Q: What does r²SCAN+rVV10 give for the reaction In(CH3)3(g) + H* → In(CH3)2* + CH4(g) (exchange with a surface group; the molecule's C atom bonds to the surface group's H atom, and the rest of the molecule stays on the surface) at a surface In atom on H-precovered InN(0001) (H adatoms at 0.75 per surface atom, 1.30 nm² cell) (remark: a carrier lies partly on the slab's underside; other bonds change too)?
A: The Bader charge of the reacting H atom at the transition state is -0.04 e and the Bader charge of the reacting C atom at the transition state is -0.36 e.

Q: What does optB88-vdW//rev-vdW-DF2 give for Si3H8(ad) → SiH3SiH2SiH2(ad) + H(ad) on Ni/Si-terminated NiSi(111) precovered with CH2CHCH2 at 1.7 × 10¹⁴ cm⁻² (cell cross-section 1.16 nm^2) (remark: the same calculation in rev-vdW-DF2 missed its lab check on clean surfaces' barriers; the saddle has no imaginary mode on a rigid slab; the saddle is mainly another motion than the bond's breaking; it binds differently on the clean surface)?
A: The energy of the transition state less that on the clean surface, both relative to the gas is -0.08 eV.

Task: estimate the rev-vdW-DF2 result for Hf on Se's site in free-standing monolayer 2H-MoSe2 (remark: a lower bound, as the guest's own compounds aren't counted; not checked against measurements).
Answer: formation energy when neutral (Mo-rich, with Hf from hcp Hf) 1.58 eV and formation energy when neutral (Se-rich, with Hf from hcp Hf) 2.51 eV

Task: estimate the harmonic transition-state theory on r²SCAN+rVV10//rev-vdW-DF2 result for O2(ads) → 2 O(ads) on Cp-covered Rh(211) (1.7 Cp nm⁻²) (cell cross-section 1.78 nm^2) (remark: the same calculation in rev-vdW-DF2 missed its lab check on clean surfaces' barriers; the search may have missed a lower arrangement of the layer; the slab's lower magnetic state isn't used).
Answer: log10 of the backward rate constant in s⁻¹ (300 °C, per site at unit coverages) -11.9

Task: estimate the LAK on r²SCAN geometries result for an O atom (bonded to 2 In and 2 Zn at 2.04 to 2.13 Å) in amorphous In-Zn mixed oxide with a molar In-to-Zn ratio of 1:2 (pristine, quenched model 5) (remark: such values missed their lab check; a learned potential made the glass).
Answer: quadrupole coupling C_Q of ¹⁷O -1.56 MHz

Task: estimate the DD-PBE0 on r²SCAN geometries result for an interstitial Cs in porous organosilicate glass (SiCOH) (methyl:Si ratio 2:3) (defect charge +1, ensemble average over cells) (remark: not checked against measurements; the glass is a bond-switching model; a saddle is unconfirmed).
Answer: barrier to migrate 10 Å from its lowest site 0.55 eV

Task: estimate the LAK with a full core hole on r²SCAN geometries result for an O atom (neighbours Ga at 1.81 Å (which has 4 O), Zn at 1.88 Å (4 O), In at 2.15 Å (5 O); 3.6 Å from the defect) at an O vacancy (charge 0; the missing O was bonded to 2 In and 1 Ga; nearest metals In at 1.7 Å, Ga at 1.8 Å, In at 2.6 Å, Zn at 3.7 Å and Ga at 3.8 Å) in amorphous In-Ga-Zn oxide (In:Ga:Zn = 10:1:1) (1 eV broadening, energy scale calibrated to ZnO's measured peak) (remark: such values missed their lab check; a learned potential made the glass).
Answer: onset of the O K-edge absorption (where the cross-section reaches 0.25 Mb) 532.00 eV, centroid of the O K-edge absorption (over 528 to 548 eV) 538.64 eV, peak energy of the O K-edge absorption (1st of 2 peaks) 533.8 eV and peak energy of the O K-edge absorption (2nd of 2 peaks) 538.7 eV

Q: What does r²SCAN+rVV10 give for rearranged clean β-Si3N4(0001) following N → 3 Br substitution at 2.0 sites/nm² (1.50 nm^2 surface supercell) (remark: a rebuilt layer, which a real surface needn't reach)?
A: The highest occupied level of the slab's upper half (relative to vacuum) is -6.95 eV and the lowest unoccupied level of the slab's upper half (relative to vacuum) is -2.17 eV.